Calculated properties

At the SevenNet-l3i5 (machine-learned potential) level, the (110) surface of B2 ZrCo [Pm-3m] (11.1 Å film) (remark: not the ground state) shows a γ$_{surf}$ of 1.3 J m⁻².
At the DFT (LDA) level, Hg$_{2}$MgTe$_{3}$(100) [Cmc2$_{1}$, #36] (13.7 Å film) (remark: doubtful: it includes the strain energy of another functional's geometry) shows a γ$_{surf}$ of 0.2 J m⁻².
At the PET-OMat-S (machine-learned potential) level, the (0001) surface of Pt3Al2 [P63/mmc] (6.5 Å film) shows a γ$_{surf}$ of 0.8 J m⁻².
According to DFT (LDA), Ge$_{2}$PdTi$_{2}$(100) [P4/mbm, #127] (12.8 Å film) (remark: doubtful: it includes the strain energy of another functional's geometry) has a γ$_{surf}$ of 2.1 J m⁻².
According to SG4, the (10-10) surface of MgYSc2Zn4 [R-3m] (6.8 Å film) (remark: doubtful: it includes the strain energy of another functional's geometry) has a γ$_{surf}$ of 1.4 J m⁻².
At the DFT (PBEsol) level, the (11-20) surface of Mg2Pd3Sb [P-3m1] (4.5 Å film) shows a γ$_{surf}$ of 1.0 J m⁻².
At the DFT (r2SCAN) level, AgBa$_{2}$(010) [Pnma, #62] (4.8 Å film) shows a γ$_{surf}$ of 0.4 J m⁻².
At the DFT (r2SCAN) level, InTi$_{3}$(111) [Pm$\bar{3}$m, #221] (11.9 Å film) shows a γ$_{surf}$ of 1.8 J m⁻².
According to hybrid DFT (HSE06), the (010) surface of Ag2HgSiSeTe3 [Cm] (13.1 Å film) has a γ$_{surf}$ of 0.3 J m⁻².
At the DFT (r2SCAN) level, the (110) face of plutonium monotelluride (PuTe) [Fm$\bar{3}$m, #225] (6.5 Å film) (remark: doubtful: it includes the strain energy of another functional's geometry) shows a γ$_{surf}$ of 0.6 J m⁻².
According to HSE12s, Ga$_{2}$NTa$_{4}$(100) [Pbam, #55] (3.6 Å film) (remark: doubtful: it includes the strain energy of another functional's geometry) has a γ$_{surf}$ of 2.6 J m⁻².
According to DFT (r2SCAN), the (100) surface of Ta5Cr [Cmmm] (9.2 Å film) has a γ$_{surf}$ of 2.5 J m⁻².